{"compound": "tetragonal (P42/nmc) HfO2 with Sr on 6.25% of the cation sites and compensating vacancies on 3.12% of the O sites", "system": "clamped to the polar phase's (001) plane at 0% biaxial strain, in its own lowest orientation, one quasi-random Hf30Sr2O62 cell", "method": "DFT-r2SCAN", "remark": "the same calculation in r2SCAN+rVV10 missed its lab check; the tetragonal cell is distorted, and is tetragonal only on average", "ΔE relative to the polar Pca2_1 film [meV per formula unit]": 2.0}
{"compound": "Nd-doped polar orthorhombic ZrO₂ (Pca2₁) with Nd on 6.25% of cation sites and charge-compensating vacancies on 1.56% of O sites", "system": "epitaxial constraint: polar phase (111), biaxial strain 0%, orientation of lowest energy for this phase, 1 SQS, Zr₃₀Nd₂O₆₃", "method": "DFT-PBEsol", "remark": "not checked against measurements", "ΔE relative to the polar Pca2_1 film [meV per formula unit]": 0.0}
{"compound": "polar orthorhombic (Pca21) HfO2 with Ce on 12.5% of the cation sites", "system": "clamped to the polar phase's (001) plane at 0% biaxial strain, in its own lowest orientation, one quasi-random Hf28Ce4O64 cell", "method": "HSE06 on r²SCAN+rVV10 geometries", "remark": "not checked against measurements", "ΔE relative to the polar Pca2_1 film [meV per formula unit]": 0.0}
{"compound": "antipolar orthorhombic (Pbca) Hf0.5Zr0.5O2 with Zn on 3.12% of the cation sites and compensating vacancies on 1.56% of the O sites", "system": "clamped to the polar phase's (001) plane at 0% biaxial strain, in its own lowest orientation, one quasi-random Zr16Hf15ZnO63 cell", "method": "DFT-r2SCAN", "remark": "not checked against measurements", "ΔE relative to the polar Pca2_1 film [meV per formula unit]": -6.8}
{"compound": "antiferroelectric orthorhombic (Pbca) HfO₂ doped with nitrogen at 3.12% of the anion sites and compensated by vacancies at 1.56% of the oxygen sites", "system": "clamping: polar-phase (111) plane at -2% biaxial strain, orientation: lowest in energy for this phase, cell: Hf₃₂O₆₁N₂", "method": "DFT (LDA)", "remark": "not checked against measurements", "ΔE relative to the polar Pca2_1 film [meV per formula unit]": -15.1}
{"compound": "Mg-substituted Pbca ZrO₂ (antipolar orthorhombic), Mg/(all cations) = 6.25%, compensating O vacancy site fraction = 3.12%", "system": "epitaxial constraint: polar phase (001), biaxial strain 0%, orientation of lowest energy for this phase, 1 SQS, Zr₃₀Mg₂O₆₂", "method": "DFT-PBEsol", "remark": "not checked against measurements; the polar phase is strongly distorted", "ΔE relative to the polar Pca2_1 film [meV per formula unit]": -6.8}
{"compound": "In-substituted Pbca HfO₂ (antipolar orthorhombic), In/(all cations) = 6.25%, compensating O vacancy site fraction = 1.56%", "system": "epitaxial constraint: polar phase (001), biaxial strain 0%, orientation of lowest energy for this phase, 1 SQS, Hf₃₀In₂O₆₃", "method": "DFT-PBEsol", "remark": "not checked against measurements", "ΔE relative to the polar Pca2_1 film [meV per formula unit]": -11.1}
{"compound": "tetragonal (P42/nmc) HfO2 with Nd on 6.25% of the cation sites and compensating vacancies on 1.56% of the O sites", "system": "clamped to the polar phase's (111) plane at -2% biaxial strain, in its own lowest orientation, one quasi-random Hf30Nd2O63 cell", "method": "DFT (LDA)", "remark": "the same calculation in r2SCAN+rVV10 missed its lab check; the tetragonal cell is distorted, and is tetragonal only on average", "ΔE relative to the polar Pca2_1 film [meV per formula unit]": -1.1}
{"compound": "N-doped Pca2₁ ZrO₂ with N substituting on 3.12% of the anion sublattice and compensating O vacancies on 1.56% of O sites", "system": "clamping: polar-phase (001) plane at +2% biaxial strain, orientation: lowest in energy for this phase, cell: Zr₃₂O₆₁N₂", "method": "DFT (LDA)", "remark": "not checked against measurements", "ΔE relative to the polar Pca2_1 film [meV per formula unit]": -13.8}
{"compound": "Sn-substituted ZrO₂ (monoclinic, P21/c) with a Sn cation fraction of 6.25%", "system": "epitaxial constraint: polar phase (001), biaxial strain -2%, orientation of lowest energy for this phase, 1 SQS, Zr₃₀Sn₂O₆₄", "method": "r²SCAN+rVV10", "remark": "not checked against measurements", "ΔE relative to the polar Pca2_1 film [meV per formula unit]": -24.2}
{"compound": "Er-substituted m-phase ZrO₂ (P21/c) with an Er cation fraction of 6.25% and a compensating O-vacancy fraction of 1.56%", "system": "epitaxial constraint: polar phase (001), biaxial strain -2%, orientation of lowest energy for this phase, 1 SQS, Zr₃₀Er₂O₆₃", "method": "DFT (LDA)", "remark": "not checked against measurements", "ΔE relative to the polar Pca2_1 film [meV per formula unit]": -13.2}
{"compound": "Ba-doped polar orthorhombic Hf₀.₅Zr₀.₅O₂ (Pca2₁) with Ba on 6.25% of cation sites and charge-compensating vacancies on 3.12% of O sites", "system": "epitaxial constraint: polar phase (001), biaxial strain 0%, orientation of lowest energy for this phase, 1 SQS, Hf₁₅Zr₁₅Ba₂O₆₂", "method": "r²SCAN+rVV10", "remark": "not checked against measurements", "ΔE relative to the polar Pca2_1 film [meV per formula unit]": 0.0}
{"compound": "Hf₀.₅Zr₀.₅O₂ in the tetragonal P42/nmc phase", "system": "epitaxial constraint: polar phase (101), biaxial strain +1%, orientation of lowest energy for this phase, 1 SQS, Hf₁₆Zr₁₆O₆₄", "method": "HSE06 on r²SCAN+rVV10 geometries", "remark": "the same calculation in r2SCAN+rVV10 missed its lab check", "ΔE relative to the polar Pca2_1 film [meV per formula unit]": 51.7}
{"compound": "La-doped polar orthorhombic HfO₂ (Pca2₁) with La on 6.25% of cation sites and charge-compensating vacancies on 1.56% of O sites", "system": "epitaxial constraint: polar phase (001), biaxial strain +2%, orientation of lowest energy for this phase, 1 SQS, Hf₃₀La₂O₆₃", "method": "DFT-r2SCAN", "remark": "not checked against measurements", "ΔE relative to the polar Pca2_1 film [meV per formula unit]": -15.5}
{"compound": "Sr-doped polar orthorhombic Hf₀.₅Zr₀.₅O₂ (Pca2₁) with Sr on 3.12% of cation sites and charge-compensating vacancies on 1.56% of O sites", "system": "epitaxial constraint: polar phase (111), biaxial strain +3%, orientation of lowest energy for this phase, 1 SQS, Zr₁₆Hf₁₅SrO₆₃", "method": "DFT-PBEsol", "remark": "not checked against measurements", "ΔE relative to the polar Pca2_1 film [meV per formula unit]": 0.0}
{"compound": "Lu-doped polar orthorhombic HfO₂ (Pca2₁) with Lu on 6.25% of cation sites and charge-compensating vacancies on 1.56% of O sites", "system": "epitaxial constraint: polar phase (111), biaxial strain -2%, orientation of lowest energy for this phase, 1 SQS, Hf₃₀Lu₂O₆₃", "method": "r²SCAN+rVV10", "remark": "not checked against measurements", "ΔE relative to the polar Pca2_1 film [meV per formula unit]": -0.7}
{"compound": "Y-doped polar orthorhombic ZrO₂ (Pca2₁) with Y on 12.5% of cation sites and charge-compensating vacancies on 3.12% of O sites", "system": "epitaxial constraint: polar phase (111), biaxial strain 0%, orientation of lowest energy for this phase, 1 SQS, Zr₂₈Y₄O₆₂", "method": "DFT-PBEsol", "remark": "not checked against measurements; a more distorted form of the stress-free polar phase is lower", "ΔE relative to the polar Pca2_1 film [meV per formula unit]": 0.0}
{"compound": "polar orthorhombic (Pca21) ZrO₂", "system": "lattice-matched to the polar phase's (011) plane under +1% biaxial strain, in its own preferred orientation by energy", "method": "DFT (LDA)", "remark": "not checked against measurements", "ΔE relative to the polar Pca2_1 film [meV per formula unit]": 0.0}
{"compound": "Lu-substituted m-phase Hf₀.₅Zr₀.₅O₂ (P21/c) with a Lu cation fraction of 6.25% and a compensating O-vacancy fraction of 1.56%", "system": "epitaxial constraint: polar phase (001), biaxial strain 0%, orientation of lowest energy for this phase, 1 SQS, Hf₁₅Zr₁₅Lu₂O₆₃", "method": "DFT-r2SCAN", "remark": "not checked against measurements", "ΔE relative to the polar Pca2_1 film [meV per formula unit]": -39.6}
{"compound": "Sn-substituted Hf₀.₅Zr₀.₅O₂ (monoclinic, P21/c) with a Sn cation fraction of 6.25%", "system": "epitaxial constraint: polar phase (111), biaxial strain -2%, orientation of lowest energy for this phase, 1 SQS, Hf₁₅Zr₁₅Sn₂O₆₄", "method": "DFT-PBEsol", "remark": "not checked against measurements; the monoclinic phase is strongly distorted", "ΔE relative to the polar Pca2_1 film [meV per formula unit]": -8.0}